According to transition-state theory on r²SCAN+rVV10, a lone Ag adatom at a step of Al(100) whose edge runs along a close-packed row (remark: this method missed its lab check on barriers; the prefactor is assumed, and may be tenfold off) has a rate per path of descending the step by exchange (25 °C) of 2.5 s⁻¹, a rate per path of descending the step by exchange (100 °C) of 660 s⁻¹, a rate per path of descending the step by exchange (250 °C) of 380000 s⁻¹ and a rate per path of descending the step by exchange (400 °C) of 1.3e+07 s⁻¹. According to r²SCAN ΔSCF on r²SCAN+rVV10 geometries, an O atom (bonded to C and Ti, and to Cu of the surface; one of 3 alike) of intact adsorbed Ti(OiPr)4 on bare Cu(111) (coverage 0.67 per nm²) (remark: its lab check passed, but had no case like this) has a core-level O 1s binding energy (from the Fermi level, calibrated to one measured line) of 531.67 eV. According to r²SCAN with half a core hole, an O atom (neighbours Ga at 1.81 Å (which has 4 O), Zn at 1.89 Å (4 O), Zn at 1.90 Å (4 O)) in amorphous Ga-Zn-O with Ga:Zn = 1:1 (pristine structure from quench run 3, 1 eV line broadening, absolute energy scale set by the measured peak of ZnO) (remark: not checked against measurements; a learned potential made the glass) has a peak cross-section of the O K-edge absorption (1st of 2 peaks) of 1.27 Mb and a peak cross-section of the O K-edge absorption (2nd of 2 peaks) of 0.95 Mb. According to DFT-PBEsol, W impurity diffusion in bulk bcc-Mo (remark: the same calculation in r2SCAN missed its lab check) has an energy of the substitutional W above the most stable state of W there of 0.00 eV and an energy of the pair of substitutional W and a vacancy on Mo sites above the most stable state of W there of 2.97 eV. At the HSE06 ΔSCF level, a Zn atom (bonded to 3 O at 2.00 to 2.07 Å and 1 S at 2.56 Å; bonded to the added S; 2.7 Å into the amorphous InGaZnO4 from the interface) at an O vacancy with added S (charge 0; 1.5 Å into the amorphous InGaZnO4 from the interface) in a stack of SiO2 on InGaZnO4 (both amorphous) (remark: atoms' shifts narrowly missed their lab check; one small model of the interface) shows a core-level Zn 2p binding-energy shift (relative to the mean line inside the amorphous InGaZnO4 without the defect) of 0.40 eV. At the HISS level, an O dangling bond (backed by one Si) with added H near the interface of SiO2 on Si(001) under 1.5% biaxial tension (5.4 Å from interface 1 on the amorphous SiO2 side) (remark: one site in one model; a lower structure may be missing; the same calculation in HSE06 missed its lab check) shows a binding energy (positive if bound) relative to a free H atom (charge 0 before and after) of 5.41 eV, a binding energy (positive if bound) relative to a free H atom (Fermi level at the VBM of Si) of 5.41 eV, a binding energy (positive if bound) relative to a free H atom (Fermi level at mid-gap of Si) of 4.93 eV and a binding energy (positive if bound) relative to a free H atom (Fermi level at the CBM of Si) of 4.35 eV. At the CCSD(T)//ωB97X-D3(BJ) level, gaseous InMe2(NEtMe) (name: (ethylmethylamido)dimethylindium) (remark: not checked against measurements) shows a vertical ionization energy of 7.51 eV, an adiabatic ionization energy of 7.00 eV, an adiabatic electron affinity of 0.35 eV and an anion vertical detachment energy of 1.09 eV. According to HISS, an H interstitial near where Al2O3 meets the (110) face of In0.5Ga0.5As (0.1 Å into the In0.5Ga0.5As from interface 2, the lower (110) face of In0.5Ga0.5As against Al2O3, bonded to 1 As at charge +1, bonded to 1 Ga at charge -1) (remark: one site in one model; its depth differs with its charge; the same calculation in HSE06 missed its lab check) has an effective correlation energy U (charge 0) of -1.06 eV. According to optB88-vdW//rev-vdW-DF2, CH2N(CH2)CH2CH2N on Al-terminated Ni2Al3(10-11) (remark: the same calculation in rev-vdW-DF2 missed its lab check) has a formation energy (against CH4(g), NH3(g) and H2(g)) of 1.65 eV. According to r²SCAN on HSE06 geometries, a complex of C on the Si site and a C interstitial (C_{Si}–C_{i}) in 4H-SiC (P63mc, hexagonal) (4H polytype, charge -1, spin 1/2, on the quasi-cubic site of Si, about Cs symmetry, nucleus: C with 3 C at 1.43 to 1.58 Å, part of the defect, 1.43 Å from the atom with the most spin) (remark: in a test radical the isotropic part was over 25% off the all-electron value) has an isotropic ¹³C hyperfine coupling a of -16.4 MHz and an axial ¹³C hyperfine coupling b (A∥ = a + 2b) of -0.92 MHz. According to DFT (r2SCAN), an In atom (bonded to 6 O; 2.78 Å from the defect) at interstitial H (charge -1; as a hydroxyl; nearest metals In at 2.4 Å, Ga at 2.6 Å, In at 2.8 Å, Ga at 3.1 Å and Ga at 3.3 Å) in amorphous In-Ga-O with In:Ga = 1:1 (remark: not checked against measurements; a learned potential made the glass; metals trap two of the electrons, and in HSE06 such forms are almost never as stable as charge +1; without the cell's charged background, about 0.2 eV higher per unit of positive charge; with the core hole its sign may differ) has an initial-state In 1s binding-energy shift (relative to its element's mean in the defect-free film) of -0.18 eV and an initial-state In 1s binding-energy shift (relative to the same atom without the defect) of 0.13 eV. According to RPBE on rescaled r²SCAN geometries, H bound to the Nb vacancy in Nb4N3 (I4/mmm, tetragonal) (most stable of the nonequivalent Nb vacancy sites, H neighboring 5 Nb) (remark: not checked against measurements) has a binding energy of interstitial H to the vacancy (positive if they attract, without zero-point energy) of 0.06 eV and a binding energy of interstitial H to the vacancy (positive if they attract, with zero-point energy from r2SCAN) of 0.07 eV. According to DFT-PBEsol, rock-salt MgO with 2 Y on Mg sites and 1 Mg vacancy in a 16-formula-unit supercell (0 K clamped monodomain response, lowest-energy atomic arrangement found, zero-stress geometry in C2, axes apc ≤ bpc ≤ cpc) (remark: the same calculation in r2SCAN+rVV10 missed its lab check; r2SCAN+rVV10 misses the rise in permittivity seen in real (Be,Mg)O films) has a lowest principal static permittivity of 12.2, a middle principal static permittivity of 13.8 and a highest principal static permittivity of 15.3. At the r²SCAN+rVV10 level, the reaction CH2* → CH* + H* (decomposition of an adsorbed fragment; the group's H moves to a surface Ge atom that is three or more bonds from its site) bridging neighbouring atoms of two dimers in one row (Ge and Ge) on Si(001)-2×1 surface terminated by a top layer of Ge, otherwise free of adsorbates (slab area 2.36 nm² per cell) (remark: the surface rearranged as it relaxed) shows a change in the cell's outward dipole (at the transition state, from the surface before the step) of -0.02 e Å, a Hirshfeld charge of the reacting Ge atom (at the transition state) of 0.03 e, a Hirshfeld charge of the reacting C atom (at the transition state) of -0.26 e and a Hirshfeld charge of the reacting H atom (at the transition state) of -0.03 e. According to HSE06 on r²SCAN geometries, an H atom (neighbours Ga at 1.61 Å (which has 3 O), Ga at 2.03 Å (4 O); nearest O at 2.61 and 2.63 Å) at an O vacancy holding one H (charge 0; as H on metal; the missing O was bonded to 3 Ga; nearest metals Ga at 2.0 Å, Ga at 2.0 Å, Ga at 2.1 Å, Ga at 3.2 Å and Ga at 3.4 Å) in amorphous Ga-Zn-O with Ga:Zn = 5:1 (remark: a learned potential made the glass; it may ionize in a larger cell; this form is never the stable one in HSE06) has a net s spin on the atom (in its PAW sphere) of 0.004 electrons. According to DLPNO-CCSD(T)/CBS//B3LYP-D4 plus ωB97M-V/SMD solvation, the aqueous cleavage of the Si-O bond of Si(OH)F2-OSiH3 (a cluster model of SiO2) by acid hydrolysis with H3O⁺ (1 further explicit water, etchant at 1 mol/L, associative path) (remark: this method missed its lab check; with so few waters the separated reactants lie too high, so the etchant seems too reactive) has a Gibbs energy of the product complex relative to the separated reactants (25 °C) of 49.8 kJ/mol. According to ωB97M-V//ωB97X-D3(BJ), gaseous Pt(CH3O)2F4 has a ground-state spin multiplicity of 3. According to DD-r²SCAN, W on Hf's site next to interstitial H in monoclinic HfO2 (P21/c) (net spin 1 μB at charge -2 and 0 μB at charge -3) has a transition level above valence band (-2/-3) of 5.76 eV and a transition level below conduction band (-2/-3) of 0.82 eV. According to optB88-vdW//rev-vdW-DF2, the ALD surface step Rh(CH2CHCH2)(CO)2* + O* → Rh(CH2CHCH2)(CO)* + CO2* on Rh(111) with 7.9 nm⁻² of preadsorbed O (cell cross-section 1.01 nm^2) (remark: the same calculation in rev-vdW-DF2 missed its lab check on clean surfaces' barriers; the layer rearranges into a higher form than its reference, and a lower one may exist; the search may have missed a lower arrangement of the layer) has an activation barrier from the separately adsorbed reactants of 1.34 eV. At the CCSD(T) with measured sublimation enthalpies level, the reaction Ru(chd)(CO)3(g) + 2 O2(g) → Ru(s) + C6H6(g) + 3 CO2(g) + H2O(g) (chd: 1,3-cyclohexadiene) shows a reaction enthalpy at 298 K of -9.57 eV. At the PBEsol at r²SCAN's lattice level, a complex of Ge-site Al and O-site N (Al_{Ge}–N_{O}) in rutile GeO2 (P42/mnm, tetragonal) (charge +4, C1 symmetry, local vibrational mode: the highest of 4 found about its light atoms) (remark: its lab check passed, but had no case like this; the defect has a further local mode, which wasn't calculated; further local modes may be missing) shows a harmonic wavenumber of 1224 cm-1. According to DFT (r2SCAN), beryllium in place of an zirconium atom in amorphous Ni50Zr50 (unweighted average over sites) (remark: not checked against measurements; a learned potential made the glass; only 2 sites gave a value) has a substitution energy (against bulk Be and bulk Zr) of 0.51 eV. According to RPBE//r²SCAN+rVV10, the removal of one surface atom as ZrO2(g) on initially bare ZrN(100), after adsorbing 4.8 O per nm² (0.84 nm² cell) (remark: not checked against measurements; a rebuilt layer, which a real surface needn't reach; an upper bound) has a removal energy (at the easiest site found, with any ligands taken from the surface) of 9.10 eV. According to LAK on r²SCAN geometries, an O atom (bonded to 2 In, 1 Ga and 1 Zn; 3.93 Å from the defect) at interstitial H (charge -1; as a hydroxyl; nearest metals Ga at 2.3 Å, In at 2.7 Å, Zn at 2.7 Å, In at 2.9 Å and In at 3.0 Å) in amorphous indium gallium zinc oxide with an atomic ratio of In:Ga:Zn = 2:1:3 (remark: such values missed their lab check; a learned potential made the glass; the structure isn't a minimum in HSE06; it may ionize in a larger cell; metals trap two of the electrons, and in HSE06 such forms are almost never as stable as charge +1) has a quadrupole coupling C_Q of ¹⁷O of -1.98 MHz.